Ba2PdZnAl6 [No. 166] was studied in DFT (r2SCAN), where its Vzz(Al) equals -2.59 ×10²¹ V/m², its asymmetry parameter of the electric field gradient at Al equals 0.18, its Al NQCC (absolute value) equals 9.17 MHz and its maximum aluminum nuclear quadrupole resonance (NQR) frequency equals 2.73 MHz.
TiRuAl [Cmcm] was studied in DFT (r2SCAN), where its Vzz(Ti) equals 0.58 ×10²¹ V/m², its asymmetry parameter of the electric field gradient at Ti equals 0.43, its Ti NQCC (absolute value) equals 3.49 MHz, its maximum titanium nuclear quadrupole resonance (NQR) frequency equals 0.734 MHz, its Vzz(Ru) equals 0.63 ×10²¹ V/m² and its asymmetry parameter of the electric field gradient at Ru equals 0.18.
Within DFT (r2SCAN), FeCoRhPt [No. 119] is found to have a Vzz(Fe) of -1.32 ×10²¹ V/m², an asymmetry parameter of the electric field gradient at Fe of 0.00, a Vzz(Co) of 4.77 ×10²¹ V/m², an asymmetry parameter of the electric field gradient at Co of 0.00, a Co NQCC (absolute value) of 48.5 MHz and a maximum cobalt nuclear quadrupole resonance (NQR) frequency of 10.4 MHz.
Ti2Mn2RhIrGe2 [No. 115] was studied in DFT (r2SCAN), where its Vzz(Ti) equals 0.92 ×10²¹ V/m², its asymmetry parameter of the electric field gradient at Ti equals 0.98, its Ti NQCC (absolute value) equals 5.49 MHz, its maximum titanium nuclear quadrupole resonance (NQR) frequency equals 1.05 MHz, its Vzz(Rh) equals 0.21 ×10²¹ V/m² and its asymmetry parameter of the electric field gradient at Rh equals 0.00.
Sr12Ag6In [No. 204] was studied in DFT (r2SCAN), where its Vzz(In) equals 0.00 ×10²¹ V/m².
La2AgAu4Ga3 [No. 115] was studied in DFT (r2SCAN), where its Vzz(La) equals -4.37 ×10²¹ V/m², its asymmetry parameter of the electric field gradient at La equals 0.46, its La NQCC (absolute value) equals 21.8 MHz, its maximum lanthanum nuclear quadrupole resonance (NQR) frequency equals 4.56 MHz, its Vzz(Ag) equals 7.75 ×10²¹ V/m² and its asymmetry parameter of the electric field gradient at Ag equals 0.00.
Within r²SCAN+rVV10, KAuZrSe3 [No. 11] is found to have a Vzz(K) of -0.81 ×10²¹ V/m², an asymmetry parameter of the electric field gradient at K of 0.25, a K NQCC (absolute value) of 1.18 MHz, a maximum potassium nuclear quadrupole resonance (NQR) frequency of 0.596 MHz, a Vzz(Zr) of -4.76 ×10²¹ V/m² and an asymmetry parameter of the electric field gradient at Zr of 0.49.
Within DFT (r2SCAN), MgZnGa [No. 187] is found to have a Vzz(Mg) of 0.18 ×10²¹ V/m², an asymmetry parameter of the electric field gradient at Mg of 0.00, a Mg NQCC (absolute value) of 0.867 MHz, a maximum magnesium nuclear quadrupole resonance (NQR) frequency of 0.260 MHz, a Vzz(Zn) of 6.77 ×10²¹ V/m² and an asymmetry parameter of the electric field gradient at Zn of 0.00.
Ni12SiB5 [No. 71] was studied in DFT (r2SCAN), where its Vzz(Si) equals -1.78 ×10²¹ V/m² and its asymmetry parameter of the electric field gradient at Si equals 0.72.
SrLa5Zn4 [No. 123] was studied in DFT (r2SCAN), where its Vzz(Sr) equals -2.12 ×10²¹ V/m², its asymmetry parameter of the electric field gradient at Sr equals 0.00, its Sr NQCC (absolute value) equals 15.6 MHz and its maximum strontium nuclear quadrupole resonance (NQR) frequency equals 2.60 MHz.
Within DFT (r2SCAN), SrSiO3 [No. 19] is found to have a Vzz(Sr) of 6.16 ×10²¹ V/m², an asymmetry parameter of the electric field gradient at Sr of 0.28, a Sr NQCC (absolute value) of 45.4 MHz, a maximum strontium nuclear quadrupole resonance (NQR) frequency of 7.52 MHz, a Vzz(Si) of -4.62 ×10²¹ V/m² and an asymmetry parameter of the electric field gradient at Si of 0.82.
Ca5RhAu4 [No. 123] was studied in DFT (r2SCAN), where its Vzz(Rh) equals 1.54 ×10²¹ V/m² and its asymmetry parameter of the electric field gradient at Rh equals 0.00.